DFT results

[r2SCAN] double perovskite Ba₂NiO₆W: bulk modulus = 145 GPa
[r²SCAN+U] orthorhombic F₂₃Mn₈Rb₇ in Amm2: bulk modulus = 64 GPa
[r2SCAN] orthorhombic Cu₂KSe₄Ta in Ama2: bulk modulus = 22 GPa
[r2SCAN] rhombohedral LiRhS₂ in R3̄m: bulk modulus = 74 GPa